| formula | space group | case | functional | computed band gap [eV] |
|---|---|---|---|---|
| Hf3Ag2 | I4/mmm | - | r2SCAN | 0.00 |
| Ba3Sr3Ca | P63/m | - | HSE06 | 0.00 |
| trigonal Cs₂Sb₂Al₂O₇ | P3̄m1, #164 | - | HISS | 5.18 |
| orthorhombic RhCo₅Ni₂ (100) | Pmmn, #59 | 8.1 Å thick film | HSE06 | 0.00 |
| orthorhombic BaSr₂Pd (001) | Cmcm, #63 | 5.2 Å thick film | HSE06 | 0.00 |
| orthorhombic V₂MoB₄ (100) | Immm, #71 | 7.5 Å thick film | r²SCAN+SOC | 0.00 |
| rhombohedral Mg₂Pb₂SnS₅ | R3m, #160 | - | PBEsol | 0.22 |
| monoclinic PdAu₂Sn₄ (010) | C2/m, #12 | 10.4 Å thick film | PBEsol | 0.00 |